Simulation summary

Within MN15-L, Hg4CdS5 [I-4m2] is found to have a directionally averaged hole effective mass (harmonic mean) of 0.120 m0.

Within r²SCAN, Zn6GeO8 [Fm-3m] is found to have a directionally averaged hole effective mass (harmonic mean) of 0.856 m0 and a highest zone-center phonon frequency of the computed cell of 610.1 cm-1.

Ba4Si2Se7S [Pm] was studied in rev-vdW-DF2 (remark: doubtful), where its directionally averaged hole effective mass (harmonic mean) equals 0.545 m0.

AgAuBr2Cl2 [P-1] was studied in HSE06+D3(BJ), where its directionally averaged hole effective mass (harmonic mean) equals 1.038 m0 and its energy relative to the composition-weighted average of AgAuCl4 and AgAuBr4 in their C2/c forms equals 3.140 meV/atom.